First-principles data

Formula, Symmetry, Case, Functional, Remark, Result
β-Si3N4(0001) with 6.0 NH2 and 6.0 NH per nm², -, "band of the antisymmetric Si-N stretch of N bonded to two C and Si (one mode per cell) at the reacting site after the step N-H* + SiMe2(NMe2)2 → N-SiMe(NMe2)2* + CH4, 1.5 nm² cell", rev-vdW-DF2, not checked against measurements; the product may have lower forms, I_IR per cell (E ⊥ surface) 0.4 km/mol
"La/Ta co-substituted Pca2₁ ZrO2 (La on 12.5% of cation sites, Ta on 12.5% of cation sites)", -, "stress-free, one quasi-random Zr24La4Ta4O64 cell", HSE06 on r²SCAN+rVV10 geometries, not checked against measurements; the polar phase is strongly distorted, calculated bandgap (counting any defect levels) 5.2 eV
"hydroxylated MgO(111), with 13.1 bridging OH per nm²", -, "reaction OH* + MeSO3H → O3SMe* + H2O (surface group's replacement), 0.91 nm² cell", r²SCAN+rVV10, the saddle covers only a later part of the step; the saddle may be that of another motion, "TS distance between the H and O atoms that become bonded 0.97 Å; TS distance between the Mg and O atoms that become bonded 3.86 Å; TS bond length of the O–H bond that is cleaved 2.04 Å; TS bond length r(Mg–O), shortest of 3 bonds broken in the reaction 3.47 Å; TS bond length r(Mg–O), longest of 3 bonds broken in the reaction 4.45 Å; lower bound on the size of the imaginary frequency along the reaction coordinate at the TS 32 cm-1"
step Al(acac)_ad → Al_ad + acac_ad on the Ru(10-11) slab, -, acac: acetylacetonate, RPBE//rev-vdW-DF2, this method puts whole depositions too far uphill, "energy change of the surface reaction, each species adsorbed on its own 0.31 eV"
amorphous oxide of In and Zn in the atomic ratio 1:2, -, "O atom (bonded to 1 In and 3 Zn; 3.40 Å from the defect) at interstitial H (charge +1; as a hydroxyl; nearest metals Zn at 2.4 Å, Zn at 2.6 Å, Zn at 2.6 Å, Zn at 2.6 Å and Zn at 2.7 Å)", LAK on r²SCAN geometries, such values missed their lab check; a learned potential made the glass; the structure isn't a minimum in HSE06, C_Q (e²qQ/h) of ¹⁷O -3.24 MHz
gas-phase reaction HfEt4 + H2S → HfEt3(SH) + C2H6, -, -, ωB97M-V//PBE0-D3(BJ), not checked against measurements; the barrier from the reactants' complex may be much higher, "one-step enthalpic barrier at 298 K, measured from the isolated reactants 11.2 kJ mol⁻¹; ΔG^‡ at 298 K, 1 bar for one step, referenced to isolated reactants 62 kJ mol⁻¹; ΔG^‡ at 500 K, 1 bar for one step, referenced to isolated reactants 95 kJ mol⁻¹; ΔG^‡ at 700 K, 1 bar for one step, referenced to isolated reactants 128 kJ mol⁻¹"
"MoS2 nanosheet one layer thick, carrying 11.5 Cl adatoms per square nanometre", -, 1.40 nm² cell, HSE06//r²SCAN+rVV10, "a rebuilt layer, which a real surface needn't reach", "vacuum level shift relative to the unmodified surface, referenced to the electrostatic potential deep in the slab 1.51 eV"
perovskite-type SrTiO3 incorporating 1 Sc on the Ti sublattice and 1 H in the interstices per 8 formula units, -, "lowest arrangement found, stress-free, space group P1", r²SCAN+rVV10, not checked against measurements, maximum O displacement from the ideal position 0.49 Å; average H bond length 0.983 Å; shortest bond distance involving hydrogen 0.983 Å; effective coordination number (ECN) of hydrogen 1
B at the Cu(111)/β-Si3N4(0001) coincidence interface, -, "one solute atom per 0.50 nm², matched at 9:1 surface cells, rotated by 0°, Si3N4 strained by -0.3% and -0.3%", PBEsol, "not checked against measurements; an idealized interface, with no sites tried inside the Si3N4", "E_seg,min (from a bulk Cu interstitial site, negative if bound) -0.94 eV"
H + C system (two neutral atoms in free space), -, "lowest electronic state found, spin-unrestricted", scalar-relativistic PBE0, unlike r2SCAN's, twice the total spin projection (2S_z) at 0.25 Å 1; twice the total spin projection (2S_z) at 0.3 Å 1; twice the total spin projection (2S_z) at 0.35 Å 1; twice the total spin projection (2S_z) at 0.4 Å 1; twice the total spin projection (2S_z) at 0.45 Å 1; twice the total spin projection (2S_z) at 0.5 Å 1
amorphous SiO2 surface with an OH density of 4.1 nm⁻², -, "SiH4 adsorbed, 1.45 nm² cell", rev-vdW-DF2//r²SCAN+rVV10, not checked against measurements; one patch of a glass that a learned potential made; the slab has a lower form, "adsorption energy for molecular (undissociated) adsorption, negative if favorable -0.31 eV"
amorphous oxide of Ga and Zn in the atomic ratio 1:2, -, "Zn atom (neighbours O at 1.91, 1.91, 1.99 and 2.13 Å; H at 1.87 Å; nearest metal Zn at 2.98 Å; 1.87 Å from the defect) at interstitial H (charge 0; as H on metal; nearest metals Zn at 1.7 Å, Zn at 1.8 Å, Zn at 1.9 Å, Zn at 2.8 Å and Zn at 3.5 Å)", r2SCAN, a learned potential made the glass; the structure isn't a minimum in HSE06; this form is never the stable one in HSE06, N_s↑ − N_s↓ in the atom's PAW sphere -0.004 electrons; p-orbital spin population in the atom's PAW sphere -0.006 electrons; d spin density integrated over the atom's PAW sphere 0.051 electrons
gaseous As(vinyl)3, -, name: trivinylarsine, ωB97M-V//ωB97X-D3(BJ), not checked against measurements, ionization energy without geometry relaxation 8.61 eV; adiabatic ionisation potential (AIP) 7.86 eV
isolated neutral Mo–Mo diatomic system, -, "lowest electronic state found, spin-unrestricted", scalar-relativistic r²SCAN, "spin-contaminated, so the true ground state's may differ", twice the total spin projection (2S_z) at 0.4 Å 0.00; twice the total spin projection (2S_z) at 0.8 Å 0.00; twice the total spin projection (2S_z) at 1.1 Å 0.00; twice the total spin projection (2S_z) at 1.2 Å 0.00; twice the total spin projection (2S_z) at 1.3 Å 0.00; twice the total spin projection (2S_z) at 1.4 Å 0.00
uncovered amorphous HfO2 surface, -, "reaction Hf(OCH3)* + CH3OH(g) → Hf(OCH3)2* + H* (on O) at a top Hf atom (originally bonded to 5 O), 1.19 nm² cell", HSE06-D3(BJ)//r²SCAN+rVV10, not checked against measurements; a state may be metastable; one patch of a glass that a learned potential made, ligand uptake energy (negative = exothermic) -1.52 eV
amorphous InGaZnO4 with a low mass density of 5.53 g cm⁻³, -, "In atom (with a share of the trapped electrons; neighbours O at 2.12, 2.20 and 2.20 Å; nearest metal In at 2.88 Å; 5.23 Å from the defect) at interstitial H (charge -1; as a hydroxyl; nearest metals In at 2.5 Å, Ga at 2.5 Å, Ga at 2.6 Å, Zn at 2.6 Å and In at 3.1 Å)", HSE06 ΔSCF on r²SCAN geometries, "not checked against measurements; a learned potential made the glass; metals trap two of the electrons, and in HSE06 such forms are almost never as stable as charge +1; includes a lasting rearrangement of the glass; without the cell's charged background, about 0.2 eV higher per unit of positive charge", In 3d XPS binding energy shift vs. the mean over In atoms in the defect-free film -0.41 eV
amorphous oxide of In and Zn in the atomic ratio 1:3, -, "In atom (bonded to 6 O; 4.00 Å from the defect) at an O vacancy (charge 0; the missing O was bonded to 2 In and 2 Zn; nearest metals Zn at 1.6 Å, Zn at 1.8 Å, In at 1.9 Å, In at 2.8 Å and Zn at 2.9 Å)", r2SCAN, not checked against measurements; a learned potential made the glass; with the core hole its sign may differ, initial-state contribution to the In 1s binding energy shift from the average over In atoms in the defect-free film -0.17 eV; initial-state ΔBE(In 1s) vs. the same atom without the defect 0.04 eV
"amorphous multicomponent oxide with In, Ga and Zn cations in a mole ratio of 2:2:1", -, "Ga atom (bonded to 4 O; 2.37 Å from the defect) at interstitial H (charge -1; as a hydroxyl; nearest metals Ga at 2.4 Å, In at 2.6 Å, In at 2.6 Å, In at 2.6 Å and In at 2.9 Å)", r2SCAN, "such values missed their lab check; a learned potential made the glass; it may ionize in a larger cell; metals trap two of the electrons, and in HSE06 such forms are almost never as stable as charge +1", ⁷¹Ga quadrupolar coupling constant C_Q -7.9 MHz; electric-field-gradient (EFG) asymmetry η 0.04
wurtzite GaN, P63mc, "Li on Ga's site next to a vacancy of N, net spin 1 μB at charge 0 and 0 μB at charge -1, in a metastable form at charge -1", HSE06 + one-dimensional multiphonon theory, "one charge is never the lowest (negative U); from an extrapolated curve; near or past the s-wave limit, so it only shows fast capture; such values missed their lab check badly, and real capture can be far faster", "direct nonradiative multiphonon hole capture cross section at T = 300 K, initial charge state -1 2.5e-14 cm²; direct nonradiative multiphonon hole capture cross section at T = 150 K, initial charge state -1 3.5e-14 cm²; direct nonradiative multiphonon hole capture cross section at T = 450 K, initial charge state -1 2.1e-14 cm²; C_p (300 K, direct multiphonon capture, defect charge q = -1 before capture) 2.5e-07 cm³/s; activation energy of the hole capture cross section near 300 K for charge state -1 -0.01 eV"
third transition state in the aqueous cleavage of the Sn-O bond of Sn(OH)3-OSn(OH)2CH3 (a cluster model of a tin-oxo resist) by HF, -, "3 further explicit waters, etchant at 1 mol/L, a path on which the metal first binds the new group; at this point: Sn-O breaks", B3LYP-D4/C-PCM, -, internuclear distance of the scissile Sn–O bond to the leaving group 3.238 Å; imaginary frequency magnitude 102 cm-1
"amorphous multicomponent oxide with In, Ga and Zn cations in a mole ratio of 1:2:1", -, "O atom (bonded to 3 Ga at 1.85 to 1.90 Å) (the lower in coupling of 2 such), defect-free, quenched sample 4", HSE06 on r²SCAN geometries, such values missed their lab check; a learned potential made the glass, C_Q (e²qQ/h) of ¹⁷O 5.45 MHz
NiSi, Pnma, "freestanding 1.17 nm thick membrane with (010) surface orientation, made, 7 atomic layers", RPBE on rescaled r²SCAN geometries, -, DOS at E_F 0.358 states/(eV atom)
Ge(100)-(2×1):Cl with one Cl per dimer atom, -, "etch step (*Ge)2(*GeCl)GeCl + H2O(g) → (*Ge)2(*GeCl)Ge(OH) + HCl(g) (H2O replacing Cl), 1.28 nm² cell", HSE06-D3(BJ)//r²SCAN+rVV10 with a ωB97M-V cluster correction, r2SCAN+rVV10 missed its lab check on barriers, "intrinsic activation barrier (referenced to the adsorbed reactants) 0.89 eV; relative TS energy (separated reactants = 0) 0.36 eV; activation energy of the reverse reaction starting from the adsorbed products 0.00 eV; ΔE_overall (maximum of later-state minus earlier-state energy, incl. desorption) 1.11 eV"
amorphous WO3 with 4.1 OH/nm² (model of the native oxide on W), -, "reaction Ru(dmpd)2 → C14H21Ru* + H* (by C-H scission; Ru(dmpd)2 = bis(2,4-dimethylpentadienyl)ruthenium), 1.46 nm² cell, gas at 10 Pa", transition-state theory on r²SCAN+rVV10, this method missed its lab check on sticking probabilities; a higher saddle may lie on the way; an unconfirmed saddle; an upper limit; one patch of a glass that a learned potential made; with estimated vibrations, log10(A / s⁻¹) for the reaction from the adsorbed state at 250 °C 13.1; log10[k(250 °C)/s⁻¹] for the adsorbed precursor state reacting -5.1